Computed values

Q: What does r²SCAN+D3(BJ)-ATM give for TiZrBa2O6 (P4/mmm)?
A: The excess enthalpy over a mechanical mixture of Pm-3m BaTiO3 and Pm-3m BaZrO3 is 8.755 meV per atom.